First-principles data

Crystal	System	Method	Remark	Result
amorphous gallium zinc oxide with an atomic Ga:Zn ratio of 2:1	H atom (neighbours Ga at 1.60 Å (which has 3 O); nearest O at 2.69 and 2.76 Å) at an O vacancy holding one H (charge 0; as H on metal; the missing O was bonded to 2 Ga and 1 Zn; nearest metals Ga at 1.8 Å, Ga at 2.0 Å, Zn at 2.4 Å, Ga at 3.6 Å and Ga at 3.6 Å)	HSE06 on r2SCAN geometries	not checked against measurements; a learned potential made the glass; it may ionize in a larger cell; this form is never the stable one in HSE06	isotropic ¹H hyperfine coupling 13.7 MHz; principal ¹H hyperfine value (smallest in size) 2.2 MHz; principal ¹H hyperfine value (middle in size) 2.8 MHz; principal ¹H hyperfine value (largest in size) 36.0 MHz
amorphous indium gallium oxide with an atomic In:Ga ratio of 3:1	H that isn't a hydroxyl's at an O vacancy holding one H (charge 0; with one electron trapped on metals)	DFT (r2SCAN)	not checked against measurements; a learned potential made the glass; such forms are almost never the stable ones; some sites may ionize in a larger cell	isotropic ¹H hyperfine coupling (mean over 6 sites) 32 MHz; isotropic ¹H hyperfine coupling (lowest of 6 sites) 2.0 MHz; isotropic ¹H hyperfine coupling (highest of 6 sites) 92 MHz; scatter (1σ) of the isotropic ¹H hyperfine coupling (over 6 sites) 32 MHz
amorphous In-Ga-Zn oxide (In:Ga:Zn = 2:1:1)	H atom (neighbours Ga at 1.63 Å (which has 4 O), Zn at 1.91 Å (4 O); nearest O at 2.35 and 2.44 Å) at an O vacancy with one H 3.2 Å away (charge 0; as H on metal; the missing O was bonded to 2 Ga and 1 Zn; the metals nearest to the vacant site are Ga at 1.8 Å, In at 1.9 Å, Zn at 1.9 Å, Ga at 3.2 Å and Ga at 3.3 Å)	HSE06 on r2SCAN geometries	not checked against measurements; a learned potential made the glass; this form is never the stable one in HSE06	isotropic ¹H hyperfine coupling 6.1 MHz; principal ¹H hyperfine value (smallest in size) 4.7 MHz; principal ¹H hyperfine value (middle in size) 5.3 MHz; principal ¹H hyperfine value (largest in size) 8.4 MHz
amorphous gallium zinc oxide with an atomic Ga:Zn ratio of 5:1	H that isn't a hydroxyl's at interstitial H (charge 0; with a neutral H atom or a hole on O)	DFT (r2SCAN)	a learned potential made the glass; such forms are almost never the stable ones	isotropic ¹H hyperfine coupling (mean over 6 sites) 1154 MHz; isotropic ¹H hyperfine coupling (lowest of 6 sites) 1068 MHz; isotropic ¹H hyperfine coupling (highest of 6 sites) 1252 MHz; scatter (1σ) of the isotropic ¹H hyperfine coupling (over 6 sites) 62 MHz